With RPBE, we obtain for solute Hf at a Σ = 3 (110) twist boundary in BCC Mo (one solute per 0.84 nm² of boundary area) (remark: the same calculation in r2SCAN missed its lab check) a segregation energy from a substitutional site in bulk Mo (negative if bound) (most stable site) of 0.04 eV. With r²SCAN, we obtain for Ag at the Mo(110)/TaN(0001) coincidence interface with Ta-terminated WC-type TaN (one solute atom per 1.05 nm², with TaN strained 1.4% and -0.7% to fit a 15:14 surface-cell match at 0.4° rotation) (remark: not checked against measurements; an idealized interface, with no sites tried inside the TaN) a segregation energy from a substitutional site in bulk Mo (negative if bound) (most stable site) of -0.54 eV. Calculations on Mn at the Mo/TiN coincidence phase boundary, (110) plane of Mo against the N-terminated (111) plane of TiN (one solute atom per 0.98 nm², with TiN strained 0.2% and -2.7% to fit a 14:13 surface-cell match at 0.8° rotation) with r²SCAN (remark: not checked against measurements; an idealized interface, with no sites tried inside the TiN) yield a segregation energy from a substitutional site in bulk Mo (negative if bound) (most stable site) of -0.33 eV.